Computed values

Calculations on the recoil ejection of S from the surface of surface obtained by adding 4.8 S atoms per nm² to bare Mo(110) (topmost S, bonded to 3 Mo atoms of the slab, initial velocity along the outward normal, 0.84 nm² supercell, T = 0 K) with r2SCAN+rVV10 on r2SCAN geometries (remark: the same calculation in r2SCAN missed its lab check on differences between elements' cohesive energies) yield a vertical dissociation energy for removing a neutral sulfur atom at fixed geometry of 6.07 eV. Calculations on the recoil ejection of F from the surface of hydroxylated m-HfO2(-111) (terminal OH: 2.3 nm⁻², bridging OH: 2.3 nm⁻²) plus 0.8 nm⁻² HF (PKA: F with 1 F–Hf bond to the surface, depth from topmost atom: 0.16 Å, direction: outward normal, cell: 1.31 nm², temperature: 0 K) with r2SCAN meta-GGA (remark: not checked against measurements) yield a vertical dissociation energy for removing a neutral fluorine atom at fixed geometry of 7.21 eV. With HSE06 on r2SCAN geometries, we obtain for the recoil ejection of H from the surface of H-terminated Si(111) (one H per surface Si) after addition of 5.2 HCl per nm² (PKA: H with 1 H–Si bond to the surface, depth from topmost atom: 2.27 Å, direction: outward normal, cell: 1.15 nm², temperature: 0 K) (remark: the same calculation in r2SCAN missed its lab check on differences between elements' cohesive energies) a vertical dissociation energy for removing a neutral hydrogen atom at fixed geometry of 3.68 eV. Calculations on the recoil ejection of AlBr from the surface of surface obtained by adding 6.7 Br atoms per nm² to bare Al(110) (kick along the outward normal to the entire AlBr group with the ligands it shares with neighbours, 7 Al–Al, 1 Al–Br and 1 Br–Al surface bonds, Al 2.24 Å beneath the top atom, cell area 0.90 nm², 0 K) with r2SCAN meta-GGA (remark: this method missed its lab check on differences between elements' cohesive energies) yield a ΔE for removal of neutral AlBr to infinity (all atoms frozen) of 2.89 eV. Calculations on the recoil ejection of TiO from the surface of initially bare TiN(100), then modified (N replaced by 2 O: 8.4 per nm²) (kick along the outward normal to the group TiO as a whole with ligands that it shared with its neighbours, which has 1 Ti-N, 3 Ti-O and 2 O-Ti bonds to the surface and whose Ti lies 2.55 Å below the highest atom, 0.71 nm² cell at 0 K) with r2SCAN meta-GGA (remark: not checked against measurements) yield a ΔE for removal of neutral TiO to infinity (all atoms frozen) of 11.92 eV. With r2SCAN meta-GGA, we obtain for the recoil ejection of SiF2(OH) from the surface of rearranged form of amorphous SiO2 with OH, then modified (added HF: 4.1 per nm²) (kick along the outward normal to the group SiF2(OH) as a whole, which has 1 Si-O bond to the surface and whose Si lies 2.76 Å below the highest atom, 1.45 nm² cell at 0 K) (remark: not checked against measurements; a learned potential made the glass) a ΔE for removal of neutral SiF2(OH) to infinity (all atoms frozen) of 7.25 eV. Calculations on the recoil ejection of N from the surface of AlN(0001), with three F for every four top Al atoms (kick along the outward normal to the N atom, which has 4 N-Al bonds to the surface and lies 2.23 Å below the highest atom, 1.00 nm² cell at 0 K) with RPBE on r2SCAN geometries (remark: not checked against measurements) yield a vertical dissociation energy for removing a neutral nitrogen atom at fixed geometry of 10.31 eV. Calculations on the recoil ejection of N from the surface of surface obtained by adding 2.8 N atoms per nm² to bare Cu(110) (N atom 0.02 Å below the topmost atom, with 4 N-Cu bonds to the surface, recoil along the outward surface normal, 0.72 nm² cell, 0 K) with RPBE on r2SCAN geometries (remark: the same calculation in r2SCAN missed its lab check on differences between elements' cohesive energies) yield a vertical dissociation energy for removing a neutral nitrogen atom at fixed geometry of 4.20 eV. Calculations on the recoil ejection of Ga from the surface of GaN(0001) covered with ¾ F per top-layer Ga (0 K, 1.05 nm² cell, Ga kicked outward along the normal, 3 Ga-N and 2 Ga-F bonds to the surface, 1.78 Å below the topmost atom) with RPBE on r2SCAN geometries (remark: not checked against measurements) yield a vertical dissociation energy for removing a neutral gallium atom at fixed geometry of 9.21 eV. Calculations on the recoil ejection of W from the surface of surface obtained by adding 4.7 H atoms per nm² to bare W(110) (W pushed directly away from the surface along its normal, 10 W-W and 2 W-H bonds holding it, 1.11 Å beneath the uppermost atom, 0.85 nm² cell at 0 K) with PBEsol on r2SCAN geometries (remark: the same calculation in r2SCAN missed its lab check on differences between elements' cohesive energies; the free atom's calculated spin isn't the real one's) yield a vertical dissociation energy for removing a neutral tungsten atom at fixed geometry of 11.58 eV. Calculations on the recoil ejection of F from the surface of initially bare diamond(100), with symmetric dimers (2×1), then modified (added F: 4.0 per nm²) (1.01 nm² slab at 0 K, outermost F launched along the outward normal, 1 bond to substrate C) with r2SCAN+rVV10 on r2SCAN geometries (remark: the same calculation in r2SCAN missed its lab check on differences between elements' cohesive energies) yield a vertical dissociation energy for removing a neutral fluorine atom at fixed geometry of 5.12 eV. Calculations on the recoil ejection of GeF from the surface of fluorinated rutile GeO2(110), with 5.6 terminal F and 5.6 bridging F per nm² (kick along the outward surface normal applied to GeF as a unit, bridging ligands included, 4 Ge-O, 1 Ge-F and 1 F-Ge surface bonds, Ge 1.96 Å beneath the topmost atom, 1.07 nm² supercell, T = 0 K) with r2SCAN meta-GGA (remark: not checked against measurements) yield a ΔE for removal of neutral GeF to infinity (all atoms frozen) of 13.25 eV.